Relaxed structures from a DFT study of these cases:
- an O vacancy with 2 N in place of 2 O beside it near the interface of amorphous SiO2 on amorphous InGaZnO4
- an O vacancy near the interface of amorphous SiO2 on amorphous InGaZnO4

They can include metastable forms and reference structures, such as a clean host or a free molecule. Learned potentials proposed many of the starting structures, and made any amorphous part.

A periodic cell (Ga20In20N2O147Si35Zn20, charge +2), relaxed in r2SCAN:
244
Lattice="11 0 0 0 11 0 0 0 26.3236" pbc="T T T"
O 6.88 4.529 0.008
Si 9.302 10.083 0.141
O 4.716 10.268 0.133
O 7.61 9.964 0.225
O 6.707 1.883 0.396
O 9.759 0.549 0.49
O 1.559 7.457 0.52
Zn 8.829 2.148 0.591
O 4.634 3.746 0.568
Zn 0.452 5.778 0.583
Ga 6.262 0.154 0.739
O 2.145 2.488 0.739
O 2.052 10.388 0.821
In 5.41 5.791 0.918
O 9.547 6.011 1.014
O 6.635 7.47 1.171
O 10.004 9.039 1.2
In 8.627 7.57 1.895
Ga 0.931 8.742 1.87
Zn 3.021 3.873 1.951
In 1.885 0.993 2.194
O 9.098 3.202 2.192
O 1.086 4.73 2.2
O 6.055 10.809 2.517
O 4.325 5.411 2.683
Zn 4.612 9.39 2.663
O 2.73 8.464 2.828
Ga 10.725 3.611 2.879
O 10.997 7.49 3.084
O 6.042 2.86 3.185
O 0.738 10.261 3.163
O 3.5 10.944 3.333
O 0.536 2.055 3.433
O 3.189 2.558 3.438
Zn 7.888 2.474 3.456
Zn 3.692 6.999 3.726
O 8.172 8.55 3.686
Ga 5.572 4.525 3.788
O 7.035 5.643 3.927
Zn 0.838 5.92 3.868
Zn 7.408 10.293 3.865
In 5.036 1.224 3.981
Ga 2.259 9.826 4.147
O 8.572 0.827 4.247
O 5.155 8.241 4.252
O 10.389 4.533 4.519
In 10.655 0.608 4.675
In 9.982 8.174 4.772
O 2.44 6.147 4.933
Zn 6.852 7.419 4.859
Ga 2.529 2.221 5.127
O 6.178 10.925 5.307
In 8.428 4.948 5.362
O 1.757 0.573 5.455
O 4.789 4.596 5.463
O 7.312 3.169 5.623
O 2.679 9.02 5.714
O 10.562 9.839 5.771
O 4.246 1.905 5.894
O 8.618 6.965 5.882
Zn 5.043 9.314 5.945
O 0.21 7.006 6.1
In 7.91 1.223 6.346
O 10.1 1.855 6.346
O 1.885 3.548 6.319
Zn 10.866 3.651 6.325
Ga 3.172 4.99 6.271
Ga 1.916 7.523 6.486
Ga 5.675 3.532 6.736
O 6.237 7.973 6.954
O 9.442 4.768 7.309
In 2.03 10.489 7.272
O 3.034 6.39 7.444
Ga 4.554 0.969 7.53
Ga 10.003 6.636 7.485
O 6.151 1.853 7.637
Zn 10.06 9.83 7.623
O 4.28 10.156 7.57
O 8.182 10.546 7.561
O 6.586 4.928 7.696
O 4.021 3.903 7.92
Ga 7.548 8.84 7.898
O 1.568 8.628 8.162
O 2.84 1.264 8.297
Zn 5.644 6.619 8.307
O 9.245 8.14 8.313
Zn 10.361 1.658 8.354
Ga 2.383 3.057 8.393
O 8.506 2.224 8.53
O 0.33 10.998 8.497
Ga 7.986 4.047 8.585
O 0.555 3.237 8.772
O 0.352 6.153 8.768
Ga 6.9 1.472 9.439
In 2.254 6.976 9.377
O 4.338 7.64 9.455
O 6.905 9.083 9.633
O 5.177 0.65 9.73
Ga 10.779 4.68 9.668
In 4.82 9.584 9.703
Zn 4.851 4.17 9.778
O 6.623 3.306 9.942
O 8.939 4.887 9.963
Zn 0.908 9.687 9.969
O 3.038 3.074 10.271
O 6.256 6.13 10.393
O 3.483 5.583 10.558
In 3.333 1.131 10.666
O 2.8 10.174 10.673
In 8.458 9.654 10.867
O 7.718 0.739 10.992
O 10.41 10.449 11.013
O 1.349 8.042 11.063
Ga 7.906 5.907 11.167
O 0.558 5.022 11.316
Ga 4.755 6.788 11.261
O 9.806 2.567 11.478
Zn 2.385 4.344 11.558
O 8.966 7.345 11.629
In 7.785 2.822 11.781
O 4.708 8.56 11.977
Ga 10.586 0.983 12.062
O 5.708 2.612 12.349
In 0.12 6.917 12.334
O 7.54 4.765 12.579
Zn 10.804 3.757 12.681
In 2.632 9.051 12.653
O 3.564 1.046 12.774
O 0.885 2.1 12.829
O 7.515 9.479 12.774
O 4.524 5.85 13.064
Zn 7.813 0.26 13.411
Si 5.018 1.531 13.355
O 2.142 7.018 13.415
O 9.755 0.066 13.519
O 2.428 4.35 13.509
Zn 8.437 7.885 13.505
Ga 5.693 9.175 13.477
O 5.89 0.175 13.57
O 10.312 5.382 13.641
O 10.322 8.376 13.684
O 1.216 10.203 13.666
In 5.825 4.276 13.784
Si 3.095 5.809 13.923
N 8.014 2.094 14.02
In 2.418 2.292 14.217
Si 10.737 9.858 14.176
O 6.558 7.714 14.309
O 4.043 9.299 14.454
O 4.612 2.519 14.584
Si 9.725 5.45 15.153
Si 8.944 2.414 15.331
O 8.599 6.649 15.263
O 6.331 5.239 15.458
O 3.429 5.786 15.502
Si 6.942 6.696 15.538
N 9.012 3.996 15.603
O 10.329 9.932 15.754
Si 4.039 9.746 16.04
O 1.851 2.081 16.105
O 10.951 5.689 16.157
O 5.391 10.612 16.233
O 9.739 1.431 16.272
O 2.74 10.619 16.412
O 7.879 10.734 16.607
Si 9.486 10.869 16.756
O 4.361 3.793 16.988
Si 3.566 5.189 17.017
O 6.601 7.384 16.95
O 4.187 8.497 17.041
Si 2.409 1.032 17.183
Si 6.461 0.219 17.266
O 6.281 1.841 17.277
O 2.062 4.993 17.592
Si 0.529 5.509 17.658
Si 5.239 7.547 17.832
Si 4.942 2.59 17.886
O 3.775 1.472 17.951
O 4.435 6.158 17.979
O 1.297 0.827 18.322
O 0.485 6.987 18.314
O 9.963 10.661 18.262
O 10.583 4.485 18.479
O 6.33 10.671 18.774
Si 10.925 0.652 19.132
O 5.756 8.151 19.244
O 10.072 2.02 19.278
O 5.354 3.139 19.35
O 2.546 8.069 19.623
Si 10.349 3.53 19.77
Si 1.092 7.36 19.758
Si 5.806 9.646 19.911
O 4.271 9.937 20.334
O 3.134 4.043 20.402
O 0.12 8.383 20.545
O 0.251 0.019 20.564
Si 4.714 3.859 20.642
O 1.273 5.986 20.578
O 0.682 3.454 20.667
O 9.128 4.082 20.698
O 5.301 5.355 20.861
Si 3.29 8.781 20.885
Si 1.772 4.545 21.089
O 6.672 9.777 21.257
Si 0.586 9.688 21.405
O 4.045 7.619 21.735
O 2.157 9.52 21.764
O 4.971 2.982 21.973
Si 5.02 6.378 22.083
Si 8.824 3.945 22.285
O 7.539 3.011 22.529
O 6.468 6.956 22.455
O 1.929 4.669 22.684
O 10.824 9.784 22.8
Si 6.729 10.357 22.792
O 6.053 0.823 22.887
O 8.888 8.02 22.873
Si 6.099 2.422 22.984
O 10.165 3.406 23.008
O 8.533 5.387 23.028
O 8.315 10.585 23.092
Si 7.848 6.858 23.244
O 4.375 5.518 23.326
Si 9.406 9.457 23.446
Si 2.924 5.019 23.894
O 6.067 9.368 23.866
O 5.758 2.898 24.503
Si 10.565 3.411 24.582
O 2.365 6.308 24.721
O 0.724 2.316 24.836
O 2.961 3.658 24.794
O 7.573 6.897 24.856
O 9.646 9.413 25.034
O 2.83 9.056 25.083
O 2.978 0.887 25.159
O 10.901 4.899 25.189
O 9.12 3.147 25.32
Si 2.234 2.337 25.439
In 8.709 5.245 25.646
In 6.188 8.437 25.649
Si 2.754 7.539 25.703
Si 3.128 10.436 25.917
Si 5.935 3.204 26.08
O 4.311 7.256 26.18

A periodic cell (Ga20In20N2O147Si35Zn20, charge +2), relaxed in r2SCAN:
244
Lattice="11 0 0 0 11 0 0 0 26.3236" pbc="T T T"
O 6.845 4.535 0.057
Si 9.252 10.12 0.118
O 7.559 9.997 0.231
O 6.639 1.912 0.422
O 4.568 10.328 0.396
O 9.697 0.585 0.484
O 4.57 3.802 0.573
Zn 0.445 5.828 0.583
O 1.539 7.502 0.56
Zn 8.765 2.183 0.674
O 2.024 2.592 0.738
Ga 6.23 0.183 0.784
O 1.857 10.446 0.814
In 5.414 5.823 0.94
O 9.56 6.031 1.113
O 6.753 7.427 1.196
O 9.963 9.078 1.177
Zn 2.957 3.996 1.914
Ga 0.834 8.88 1.863
In 8.7 7.603 2.076
In 1.729 1.116 2.169
O 9.083 3.202 2.279
O 1.044 4.862 2.267
Zn 4.463 9.563 2.5
O 6.068 10.962 2.587
O 4.309 5.527 2.688
O 2.489 8.602 2.861
Ga 10.654 3.783 2.963
O 3.388 0.078 3.196
O 6.047 3.071 3.178
O 10.776 7.649 3.183
O 0.613 10.464 3.175
O 3.158 2.684 3.347
O 0.552 2.266 3.579
Zn 7.86 2.644 3.624
Zn 3.528 7.118 3.597
In 4.928 1.416 3.785
Ga 5.574 4.71 3.822
Zn 0.713 6.099 3.921
O 8.092 8.681 3.851
O 7.083 5.813 4.031
O 5.004 8.366 4.01
Zn 7.246 10.434 4.087
Ga 2.167 10.024 4.164
O 8.492 0.923 4.392
O 10.239 4.75 4.567
In 10.63 0.732 4.711
Zn 6.63 7.572 4.737
O 2.369 6.299 4.91
Ga 2.457 2.405 5.029
In 9.904 8.38 4.956
O 5.714 0.036 5.34
O 1.866 0.692 5.415
O 4.831 4.883 5.491
O 7.307 3.295 5.644
In 8.291 5.218 5.65
O 4.31 2.256 5.734
O 2.698 9.146 5.687
Zn 4.788 9.229 5.842
O 10.848 9.96 5.835
O 1.889 3.713 6.236
Ga 3.152 5.144 6.227
O 0.19 7.137 6.173
Zn 10.888 3.853 6.279
O 8.609 7.295 6.32
O 10.212 2.011 6.364
In 8.057 1.447 6.474
Ga 1.904 7.678 6.495
Ga 5.604 3.619 6.699
O 6.109 7.968 6.733
Ga 4.709 0.863 6.931
O 8.271 10.403 6.962
In 2.038 10.634 7.301
O 9.52 4.922 7.378
O 3.024 6.526 7.415
O 6.125 1.815 7.647
O 6.694 5.017 7.613
Ga 7.624 8.761 7.551
Zn 10.099 10.045 7.639
O 4.304 10.173 7.551
Ga 10.108 6.806 7.663
O 4.08 4.068 7.888
O 3.073 1.326 8.063
Zn 5.657 6.684 8.249
O 1.612 8.743 8.183
Zn 10.474 1.854 8.385
O 8.539 2.314 8.434
Ga 2.566 3.041 8.395
O 9.384 8.378 8.54
O 0.37 0.155 8.569
Ga 8.015 4.12 8.619
O 0.735 3.332 8.792
O 0.411 6.258 8.901
O 6.964 9.2 9.269
Ga 6.8 1.585 9.413
In 2.359 7.059 9.391
O 4.428 7.656 9.46
In 4.847 9.636 9.535
Ga 10.889 4.713 9.722
Zn 4.892 4.225 9.784
O 6.65 3.389 9.933
O 9.035 4.838 9.996
Zn 1.014 9.735 10.006
O 3.263 3.032 10.234
O 5.357 0.547 10.261
O 6.364 6.202 10.371
In 8.704 9.173 10.517
O 3.531 5.593 10.55
O 2.906 10.149 10.612
O 7.96 0.898 10.705
In 3.28 1.115 10.903
O 1.492 8.082 11.099
O 10.439 10.352 11.068
Ga 7.983 5.887 11.173
Ga 4.841 6.728 11.309
O 0.635 5.01 11.386
O 10.034 2.586 11.465
Zn 2.444 4.267 11.499
O 9.165 7.277 11.505
Zn 6.69 10.935 11.723
In 7.985 2.777 11.823
Ga 10.801 0.969 11.853
O 4.76 8.422 12.101
O 1.479 1.709 12.164
O 7.378 9.199 12.243
In 0.284 7.006 12.356
O 5.964 2.349 12.478
O 7.611 4.75 12.532
Zn 10.736 3.908 12.733
In 2.799 8.999 12.73
O 3.82 0.748 12.924
O 4.611 5.63 13.057
Zn 8.566 8.04 13.34
O 2.268 6.899 13.393
Si 5.238 1.31 13.53
O 2.447 4.194 13.467
O 10.332 8.692 13.494
O 10.303 5.76 13.638
Ga 5.859 9.007 13.568
O 6.17 10.977 13.64
O 10.227 0.566 13.806
O 1.437 10.145 13.816
In 6.054 4.077 13.869
Si 3.177 5.645 13.906
In 2.535 2.099 14.032
N 8.284 2.652 14.072
Si 10.914 9.99 14.258
O 7.006 7.704 14.427
N 9.755 3.426 14.458
O 4.208 9.102 14.546
O 4.744 2.377 14.645
Si 9.525 1.766 14.796
Si 9.867 5.127 15.05
O 6.147 5.288 15.439
O 3.381 5.655 15.506
O 8.632 5.98 15.626
Si 7.093 6.536 15.634
O 10.335 9.872 15.773
O 1.822 1.83 15.862
O 0.075 5.147 16.099
Si 4.12 9.625 16.102
O 9.672 1.299 16.305
O 5.394 10.598 16.267
O 2.76 10.426 16.43
O 7.87 10.561 16.765
Si 9.464 10.753 16.83
O 4.422 3.704 16.972
Si 3.619 5.092 17.017
O 6.718 7.273 17.019
Si 2.39 0.897 17.053
O 4.314 8.424 17.142
Si 6.461 0.132 17.347
O 6.285 1.747 17.389
Si 0.571 5.241 17.634
O 2.145 4.866 17.672
O 3.711 1.402 17.846
Si 4.91 2.483 17.892
Si 5.348 7.424 17.884
O 4.507 6.052 17.975
O 1.236 0.814 18.165
O 0.383 6.759 18.202
O 9.997 10.513 18.312
O 10.653 4.243 18.509
O 6.235 10.569 18.842
Si 10.981 0.532 19.114
O 5.819 8.014 19.323
O 10.09 1.845 19.397
O 5.202 3.003 19.396
O 2.412 7.886 19.528
Si 0.934 7.219 19.652
Si 10.372 3.365 19.838
Si 5.716 9.524 19.954
O 4.139 9.731 20.27
O 10.985 8.296 20.41
O 3.105 4.151 20.504
O 0.472 10.887 20.489
O 1.06 5.895 20.564
Si 4.66 3.78 20.687
O 9.112 3.943 20.693
O 0.687 3.342 20.777
Si 3.182 8.549 20.799
O 5.422 5.196 20.924
Si 1.69 4.538 21.151
Si 0.541 9.524 21.335
O 6.49 9.732 21.347
O 3.974 7.394 21.608
O 2.063 9.189 21.771
O 4.859 2.885 22.018
Si 5.017 6.264 22.071
Si 8.751 3.888 22.269
O 7.454 2.969 22.532
O 6.389 6.971 22.507
O 1.832 4.762 22.74
O 10.726 9.741 22.69
O 8.462 5.364 22.914
O 8.825 7.995 22.877
Si 6.625 10.329 22.859
O 5.97 0.796 23.006
Si 6.02 2.396 23.026
O 10.07 3.382 23.055
O 8.224 10.553 23.08
Si 7.806 6.808 23.22
O 4.351 5.453 23.334
Si 9.339 9.444 23.411
Si 2.887 5.036 23.918
O 5.988 9.372 23.983
O 5.705 2.934 24.53
Si 10.497 3.429 24.614
O 0.661 2.326 24.834
O 2.909 3.661 24.79
O 2.409 6.325 24.799
O 7.577 6.83 24.846
O 9.597 9.456 25.005
O 2.936 0.922 25.236
O 10.857 4.923 25.21
O 2.823 9.095 25.152
Si 2.161 2.371 25.447
O 9.077 3.183 25.402
In 6.287 8.377 25.692
In 8.691 5.269 25.765
Si 2.759 7.576 25.767
Si 3.034 10.475 26.003
Si 5.875 3.233 26.104
O 4.322 7.331 26.274

A periodic cell (Ga20In20N2O147Si35Zn20, charge +2), relaxed in r2SCAN:
244
Lattice="11 0 0 0 11 0 0 0 26.3236" pbc="T T T"
Si 9.31 10.082 0.124
O 7.617 9.961 0.202
O 4.709 10.256 0.167
O 6.715 1.882 0.383
O 9.757 0.547 0.49
O 1.571 7.448 0.508
Zn 8.827 2.146 0.609
O 4.648 3.74 0.576
Zn 0.47 5.773 0.571
Ga 6.271 0.154 0.728
O 2.161 2.488 0.746
O 2.033 10.383 0.815
In 5.424 5.78 0.915
O 9.566 5.998 1.012
O 6.666 7.449 1.165
O 10.014 9.033 1.175
Ga 0.938 8.749 1.848
In 8.656 7.56 1.899
Zn 3.023 3.876 1.964
In 1.871 1 2.192
O 9.071 3.23 2.189
O 1.091 4.739 2.199
O 6.065 10.833 2.506
Zn 4.615 9.416 2.62
O 4.325 5.421 2.676
O 2.724 8.473 2.805
Ga 10.709 3.633 2.86
O 10.991 7.498 3.067
O 6.035 2.875 3.182
O 0.731 10.262 3.16
O 3.5 10.963 3.302
O 0.496 2.059 3.379
Zn 7.882 2.491 3.47
O 3.178 2.575 3.464
Zn 3.701 7.02 3.707
O 8.186 8.566 3.674
Ga 5.577 4.542 3.78
Zn 7.414 10.309 3.842
O 7.034 5.669 3.926
Zn 0.841 5.936 3.865
In 5.026 1.244 3.988
Ga 2.268 9.837 4.117
O 8.576 0.839 4.243
O 5.152 8.276 4.21
O 10.379 4.56 4.502
In 10.66 0.626 4.659
Zn 6.851 7.457 4.833
In 10.003 8.208 4.759
O 2.449 6.172 4.931
Ga 2.55 2.244 5.166
O 6.183 10.945 5.275
O 1.755 0.601 5.434
O 4.793 4.608 5.45
In 8.419 4.973 5.365
O 7.322 3.182 5.607
O 2.7 9.055 5.686
O 10.555 9.869 5.779
O 4.253 1.923 5.936
O 8.648 6.988 5.872
Zn 5.035 9.38 5.91
O 0.248 7.038 6.082
In 7.916 1.227 6.335
O 10.117 1.879 6.323
O 1.874 3.591 6.314
Zn 10.865 3.676 6.284
Ga 3.177 4.998 6.258
Ga 1.964 7.552 6.463
Ga 5.663 3.522 6.718
O 6.217 7.994 6.873
O 9.458 4.795 7.31
In 2.015 10.517 7.25
O 3.206 6.466 7.395
Ga 10.013 6.673 7.445
Ga 4.524 0.996 7.643
O 6.158 1.852 7.607
Zn 10.011 9.857 7.624
O 4.261 10.177 7.56
O 8.13 10.535 7.555
O 6.552 4.944 7.677
O 4.014 3.954 7.913
Ga 7.511 8.809 7.898
Zn 5.343 6.621 8.021
O 1.606 8.631 8.125
O 2.774 1.291 8.299
Zn 10.392 1.686 8.314
O 9.228 8.143 8.307
Ga 2.413 3.091 8.448
O 8.526 2.241 8.49
O 0.313 10.993 8.486
Ga 7.967 4.058 8.565
O 0.401 6.179 8.71
O 0.58 3.248 8.831
Ga 6.879 1.455 9.373
In 2.281 7.027 9.364
O 4.387 7.644 9.464
Ga 10.775 4.736 9.608
O 6.875 9.071 9.63
O 5.099 0.708 9.685
In 4.793 9.623 9.703
Zn 4.906 4.221 9.816
O 6.654 3.28 9.917
O 8.94 4.851 9.965
Zn 0.914 9.71 9.954
O 3.167 3.12 10.273
O 6.183 5.936 10.541
O 3.369 5.657 10.592
O 2.818 10.156 10.659
In 3.157 1.16 10.805
In 8.431 9.656 10.848
O 7.721 0.726 10.886
O 1.365 8.085 11.045
O 10.385 10.401 11.011
Ga 7.89 5.849 11.194
O 0.456 5.04 11.313
Ga 4.73 6.772 11.276
Zn 2.278 4.324 11.5
O 8.94 7.309 11.628
In 7.751 2.716 11.732
O 9.805 2.486 11.859
Ga 10.738 0.9 12.039
O 4.754 8.545 11.998
O 1.376 1.741 12.179
O 5.732 2.541 12.34
In 0.148 7.006 12.303
O 7.687 4.646 12.61
Zn 10.421 4.02 12.659
In 2.696 9.052 12.662
O 3.749 0.798 12.828
O 7.579 9.508 12.793
O 4.514 5.743 13.071
Si 5.113 1.473 13.406
O 2.173 6.98 13.376
Zn 7.931 0.24 13.546
O 2.34 4.284 13.463
Zn 8.473 7.877 13.498
Ga 5.756 9.156 13.495
O 9.9 0.144 13.597
O 10.345 5.596 13.675
O 10.326 8.425 13.691
O 1.296 10.156 13.745
O 6.032 0.168 13.754
In 5.88 4.222 13.778
Si 3.066 5.723 13.893
In 2.429 2.173 14
N 7.833 2.096 14.178
Si 10.797 9.873 14.234
O 6.624 7.668 14.285
O 4.589 2.517 14.538
O 4.106 9.249 14.465
Si 9.777 5.504 15.185
Si 8.866 2.379 15.433
N 9.26 3.921 15.381
O 8.618 6.635 15.386
O 6.379 5.201 15.451
O 3.374 5.715 15.482
Si 6.955 6.669 15.551
O 10.344 9.935 15.806
O 1.818 1.982 15.881
Si 4.02 9.687 16.049
O 10.99 5.688 16.202
O 5.361 10.543 16.306
O 9.635 1.408 16.401
O 2.707 10.554 16.374
O 7.856 10.638 16.651
Si 9.459 10.816 16.823
O 4.388 3.767 16.948
O 6.544 7.38 16.931
Si 2.359 1.008 17.044
Si 3.555 5.138 16.996
O 4.111 8.437 17.054
Si 6.444 0.16 17.306
O 6.263 1.785 17.283
O 2.07 4.915 17.62
Si 0.55 5.46 17.698
O 3.703 1.467 17.845
Si 5.192 7.511 17.831
Si 4.907 2.546 17.852
O 4.418 6.107 17.967
O 1.208 0.88 18.158
O 9.94 10.609 18.329
O 0.503 6.937 18.352
O 10.585 4.434 18.494
O 6.317 10.655 18.826
Si 10.946 0.634 19.112
O 5.72 8.123 19.237
O 10.067 1.976 19.334
O 5.289 3.077 19.332
O 2.548 8.02 19.664
Si 10.352 3.492 19.799
Si 1.085 7.332 19.797
Si 5.785 9.604 19.935
O 3.128 4.068 20.414
O 4.255 9.899 20.373
O 0.428 0.006 20.5
O 0.115 8.383 20.549
Si 4.704 3.829 20.631
O 1.229 5.97 20.641
O 0.689 3.426 20.689
O 9.129 4.057 20.714
O 5.338 5.307 20.857
Si 3.295 8.726 20.927
Si 1.764 4.53 21.12
O 6.659 9.717 21.277
Si 0.616 9.682 21.397
O 4.071 7.564 21.749
O 2.159 9.436 21.828
O 4.958 2.948 21.959
Si 5.054 6.327 22.083
Si 8.823 3.922 22.301
O 7.525 3.003 22.542
O 6.497 6.921 22.454
O 1.935 4.634 22.712
O 10.79 9.855 22.745
Si 6.702 10.329 22.8
O 6.035 0.799 22.871
O 8.911 8.017 22.863
Si 6.084 2.398 22.979
O 10.162 3.37 23.018
O 8.561 5.373 23.039
O 8.282 10.57 23.107
Si 7.879 6.847 23.243
O 4.403 5.469 23.324
Si 9.405 9.466 23.43
Si 2.947 4.997 23.903
O 6.033 9.35 23.877
O 5.735 2.867 24.497
Si 10.578 3.396 24.589
O 2.398 6.3 24.713
O 0.741 2.304 24.841
O 2.982 3.645 24.811
O 7.609 6.902 24.853
O 9.675 9.43 25.012
O 2.843 9.049 25.085
O 2.993 0.877 25.169
O 10.919 4.888 25.18
O 9.138 3.139 25.336
Si 2.248 2.328 25.448
In 8.724 5.236 25.647
Si 2.773 7.531 25.699
In 6.209 8.418 25.654
Si 3.129 10.426 25.927
Si 5.935 3.196 26.067
O 4.329 7.251 26.184
O 6.877 4.528 26.287

A periodic cell (Ga20In20N2O147Si35Zn20, charge +3, net moment 1 μB), relaxed in r2SCAN:
244
Lattice="11 0 0 0 11 0 0 0 26.3236" pbc="T T T"
Si 9.286 10.081 0.134
O 4.709 10.253 0.14
O 7.601 9.963 0.208
O 6.71 1.883 0.401
O 9.731 0.548 0.531
O 1.551 7.454 0.516
Zn 8.812 2.156 0.621
O 4.644 3.748 0.567
Zn 0.448 5.778 0.577
Ga 6.254 0.152 0.729
O 2.167 2.486 0.736
O 2.041 10.38 0.816
In 5.407 5.787 0.903
O 9.534 5.999 1.001
O 6.615 7.477 1.17
O 9.988 9.038 1.194
In 8.605 7.562 1.878
Ga 0.937 8.741 1.859
Zn 3.02 3.869 1.95
In 1.882 0.991 2.186
O 9.061 3.209 2.218
O 1.072 4.726 2.192
O 6.05 10.805 2.509
Zn 4.609 9.384 2.635
O 4.313 5.412 2.675
O 2.744 8.459 2.822
Ga 10.714 3.615 2.877
O 0.001 7.487 3.071
O 6.016 2.862 3.177
O 0.736 10.244 3.16
O 3.498 10.938 3.321
O 0.484 2.029 3.373
O 3.157 2.552 3.446
Zn 7.859 2.498 3.509
Zn 3.689 6.994 3.725
O 8.168 8.559 3.667
Ga 5.558 4.531 3.781
Zn 7.404 10.294 3.849
O 7.021 5.65 3.926
Zn 0.84 5.917 3.858
In 5.024 1.22 3.975
Ga 2.261 9.822 4.141
O 8.554 0.829 4.25
O 5.159 8.238 4.257
O 10.386 4.534 4.516
In 10.655 0.605 4.661
In 9.986 8.182 4.751
O 2.433 6.15 4.936
Zn 6.856 7.429 4.864
Ga 2.54 2.215 5.15
O 6.181 10.906 5.286
O 1.748 0.569 5.441
In 8.424 4.961 5.363
O 4.777 4.586 5.456
O 7.324 3.167 5.585
O 2.67 9.016 5.71
O 8.6 6.985 5.846
O 10.528 9.849 5.765
O 4.249 1.886 5.898
Zn 5.03 9.309 5.945
O 0.194 7.018 6.098
O 10.112 1.856 6.334
O 1.881 3.548 6.324
Zn 10.865 3.662 6.326
Ga 3.168 4.99 6.277
In 7.931 1.235 6.356
Ga 1.907 7.52 6.487
Ga 5.671 3.534 6.728
O 6.24 7.973 6.95
O 9.445 4.792 7.296
In 2.022 10.489 7.268
O 3.017 6.388 7.448
Ga 10.017 6.643 7.502
O 4.279 10.152 7.549
Ga 4.548 0.971 7.567
O 6.159 1.855 7.597
Zn 10.043 9.835 7.621
O 8.163 10.56 7.582
O 6.601 4.935 7.661
O 4.022 3.896 7.918
Ga 7.539 8.848 7.912
O 1.564 8.633 8.169
O 2.812 1.264 8.281
Zn 5.665 6.609 8.325
O 9.237 8.141 8.296
Zn 10.364 1.664 8.354
Ga 2.374 3.059 8.396
O 8.513 2.247 8.491
O 0.316 10.996 8.493
Ga 7.983 4.063 8.586
O 0.545 3.244 8.776
O 0.36 6.159 8.776
Ga 6.896 1.477 9.383
In 2.263 6.98 9.389
O 4.35 7.628 9.452
O 6.895 9.073 9.647
O 5.141 0.665 9.657
Ga 10.781 4.691 9.679
In 4.81 9.58 9.706
Zn 4.833 4.151 9.794
O 6.615 3.306 9.911
O 8.942 4.891 9.957
Zn 0.888 9.676 9.975
O 3.027 3.069 10.268
O 6.271 6.123 10.404
O 3.482 5.576 10.568
In 3.317 1.127 10.678
O 2.801 10.164 10.653
O 7.668 0.737 10.916
In 8.421 9.705 10.894
O 10.393 10.456 11.009
O 1.343 8.042 11.073
Ga 7.916 5.882 11.195
O 0.545 5.018 11.335
Ga 4.765 6.774 11.271
O 9.752 2.54 11.542
Zn 2.375 4.336 11.569
O 8.977 7.313 11.669
In 7.724 2.761 11.776
O 4.714 8.553 11.976
Ga 10.586 0.971 12.087
O 5.642 2.578 12.294
In 0.12 6.911 12.364
O 7.525 4.708 12.575
Zn 10.778 3.749 12.683
In 2.64 9.051 12.661
O 3.549 0.989 12.781
O 0.909 2.107 12.776
O 7.528 9.496 12.818
O 4.533 5.834 13.069
Si 4.998 1.507 13.342
O 2.15 7.008 13.419
O 9.758 0.071 13.546
O 2.43 4.343 13.518
Zn 8.459 7.898 13.519
Ga 5.698 9.149 13.487
O 5.88 0.162 13.589
Zn 7.806 0.247 13.575
O 1.228 10.223 13.644
O 10.293 5.354 13.678
O 10.347 8.384 13.722
In 5.808 4.235 13.782
Si 3.103 5.799 13.93
N 7.871 2.135 14.068
In 2.402 2.273 14.209
Si 10.76 9.877 14.188
O 6.563 7.668 14.291
O 4.05 9.276 14.46
O 4.598 2.51 14.561
Si 9.748 5.49 15.199
O 8.632 6.689 15.297
Si 8.787 2.486 15.386
O 6.457 5.173 15.433
O 3.465 5.776 15.504
Si 6.965 6.675 15.532
N 8.965 4.078 15.775
O 10.384 10.004 15.771
Si 4.038 9.73 16.047
O 1.847 2.07 16.099
O 0.008 5.679 16.16
O 5.394 10.593 16.235
O 9.666 1.511 16.265
O 2.743 10.611 16.412
O 7.885 10.739 16.542
Si 9.49 10.927 16.739
O 6.583 7.354 16.933
O 4.398 3.787 16.971
Si 3.585 5.173 17.021
O 4.182 8.483 17.049
Si 2.412 1.026 17.181
Si 6.475 0.204 17.25
O 6.299 1.83 17.263
O 2.085 4.961 17.597
Si 0.566 5.512 17.671
Si 5.238 7.534 17.835
O 3.785 1.469 17.938
Si 4.958 2.581 17.881
O 4.441 6.143 17.991
O 1.296 0.833 18.321
O 0.542 6.998 18.304
O 9.932 10.721 18.253
O 10.594 4.516 18.495
O 6.379 10.655 18.758
Si 10.921 0.679 19.133
O 5.775 8.144 19.236
O 10.078 2.052 19.283
O 5.367 3.134 19.344
O 2.586 8.084 19.623
Si 10.352 3.558 19.783
Si 1.134 7.373 19.753
Si 5.841 9.639 19.9
O 4.31 9.95 20.327
O 3.138 4.024 20.389
O 0.154 8.394 20.533
O 0.24 0.031 20.558
Si 4.72 3.857 20.633
O 1.312 5.998 20.573
O 0.681 3.474 20.683
O 9.134 4.111 20.716
O 5.29 5.36 20.856
Si 3.32 8.805 20.885
Si 1.791 4.551 21.084
O 6.708 9.765 21.246
Si 0.606 9.704 21.392
O 4.068 7.642 21.745
O 2.181 9.556 21.746
O 4.977 2.989 21.97
Si 5.03 6.387 22.078
Si 8.829 3.951 22.298
O 6.491 6.945 22.441
O 7.541 3.024 22.541
O 1.95 4.67 22.68
O 10.846 9.782 22.791
Si 6.745 10.356 22.776
O 6.067 0.821 22.861
O 8.908 8.022 22.883
Si 6.102 2.418 22.975
O 10.16 3.391 23.023
O 8.548 5.386 23.077
O 8.329 10.589 23.088
Si 7.857 6.868 23.249
O 4.391 5.535 23.333
Si 9.427 9.466 23.436
Si 2.942 5.018 23.89
O 6.075 9.372 23.851
O 5.756 2.876 24.501
Si 10.579 3.393 24.588
O 2.361 6.293 24.728
O 0.743 2.308 24.841
O 2.979 3.654 24.789
O 7.571 6.916 24.86
O 9.669 9.447 25.027
O 2.824 9.049 25.077
O 2.99 0.879 25.16
O 10.898 4.893 25.186
Si 2.256 2.335 25.435
O 9.148 3.129 25.357
In 8.706 5.246 25.609
In 6.168 8.437 25.632
Si 2.749 7.532 25.695
Si 3.122 10.427 25.912
Si 5.939 3.2 26.071
O 4.305 7.254 26.176
O 6.886 4.526 26.313
